{"compound": "α-Zn2SiO4", "system": "free carriers (electrons)", "method": "HSE06 with spin–orbit coupling", "S (300 K, doping 1e+18 cm⁻³) [μV K⁻¹]": -375, "S (300 K, doping 1e+19 cm⁻³) [μV K⁻¹]": -187, "S (300 K, doping 1e+20 cm⁻³) [μV K⁻¹]": -56}
{"compound": "SrAg2GeSeS3", "space_group": "P1", "method": "HSE06 with spin–orbit coupling", "Seebeck coefficient at zero doping and T = 600 K [μV K⁻¹]": -260, "Seebeck coefficient at zero doping and T = 900 K [μV K⁻¹]": -160}